Computed values

PET-OMat-S+D3(BJ) (machine-learned potential) run on monoclinic Ga2Sc5N7 (C2/m, #12), neutral N monovacancy (site 4 of 4), 42 atoms per supercell, pure elements as reference finished: E_f = 3.08 eV
PBEsol run on monoclinic Al4In4P3As5 (Cm, #8), neutral In on the Al site (next to 4 As), 32 atoms per supercell, pure elements as reference finished: E_f = 0.67 eV